Within r2SCAN, F_O in a-InGaZnO4 (charge +1, as a fluoride ion, with F bonded to Ga at 1.90 Å, Ga at 1.96 Å) (remark: a learned potential made the glass) is found to have a highest defect-mode frequency in the harmonic, fixed-host approximation of 447 cm^-1 and a net atomic charge of that F from Bader analysis of -0.79 e.